Simulation summary

compound & space group & case & theory & remark & result \\
\hline
Ta2NbWRu2 & Cmmm & at 20 GPa & HSEsol & - & density of states within about 0.2 eV of the Fermi energy 0.347 states/eV per atom \\
Ca$_{2}$Au$_{2}$PSb & P3m1 & under 1 GPa & vdW-DF-cx & - & density of states within about 0.2 eV of the Fermi energy 0.169 states/eV per atom \\
In$_{2}$Al$_{3}$N$_{4}$As & R3m & - & BLYP & - & density of states within about 0.2 eV of the Fermi energy 0.176 states/eV per atom \\
NbPt$_{2}$ & Fd$\bar{3}$m & lattice fixed to that of NbCo$_{2}$ & HSE12 & - & density of states within about 0.2 eV of the Fermi energy 0.673 states/eV per atom \\
Cu$_{2}$AuZn$_{3}$ & P4/mmm & - & PBEsol & - & density of states within about 0.2 eV of the Fermi energy 0.249 states/eV per atom; orientationally averaged unscreened plasma frequency 8.626 eV; ħω_p,ab 8.769 eV; unscreened plasma frequency along c 8.334 eV; direction-averaged resistivity scaling figure of merit (ρ$_{0λ}$) 8.380 10⁻¹⁶ Ω m²; bulk resistivity × MFP, basal plane 7.992 10⁻¹⁶ Ω m² \\
VSe & P6$_{3}$/mmc & biaxial ε$_{∥}$ = -2.4%, (0001) plane & TPSS & not the ground state & density of states within about 0.2 eV of the Fermi energy 0.698 states/eV per atom; average electron speed at the Fermi level 2.483 10⁵ m/s; spin polarization near the Fermi level 44.14 %; largest on-site spin moment 2.358 μ_B \\
CuPd2 & I4/mmm & on the lattice of PtPd2 & revTPSS & - & density of states within about 0.2 eV of the Fermi energy 1.226 states/eV per atom; average electron speed at the Fermi level 3.072 10⁵ m/s \\
ZrZnGa & C2/m & - & PBEsol & - & density of states within about 0.2 eV of the Fermi energy 0.335 states/eV per atom; G$_{VRH}$ 75.95 GPa; Hill-averaged Young's modulus 189.1 GPa; orientationally averaged unscreened plasma frequency 3.312 eV; direction-averaged resistivity scaling figure of merit (ρ$_{0λ}$) 22.15 10⁻¹⁶ Ω m²; ν (Hill average) 0.245 \\
Mn2Sn & P4/nmm & - & MS-B86bl & - & density of states within about 0.2 eV of the Fermi energy 0.633 states/eV per atom; spin polarization near the Fermi level -27.38 %; largest on-site spin moment 3.728 μ_B \\
ScGe & Cmcm & +1.5% shear strain between [001] and [100] & HSE06 & - & density of states within about 0.2 eV of the Fermi energy 0.387 states/eV per atom; average electron speed at the Fermi level 5.889 10⁵ m/s; total energy per atom referenced to zero strain 1.417 meV atom⁻¹; τ$_{shear}$ 1.592 GPa \\
Sb$_{3}$Se$_{2}$ & R$\bar{3}$m & - & MGGAC & - & density of states within about 0.2 eV of the Fermi energy 0.564 states/eV per atom \\
AuSn$_{2}$ & R$\bar{3}$m & +0.75% shear, axes [11$\bar{2}$0] and [0001] & rVV10 & - & density of states within about 0.2 eV of the Fermi energy 0.507 states/eV per atom; average electron speed at the Fermi level 9.381 10⁵ m/s \\